Calculated properties

r2SCAN meta-GGA run on monoclinic Al2Zn2S5 (P2_1) finished: √⟨u_a²⟩ of S at 298 K = 0.097 Å, root-mean-square displacement of sulfur atoms along b at 298 K = 0.095 Å, rms vibrational amplitude of sulfur in the c direction at 298 K = 0.097 Å
r2SCAN meta-GGA run on monoclinic K4FrF5 (C2/m) finished: √⟨u_a²⟩ of F at 298 K = 0.144 Å, root-mean-square displacement of fluorine atoms along b at 298 K = 0.141 Å, rms vibrational amplitude of fluorine in the c direction at 298 K = 0.147 Å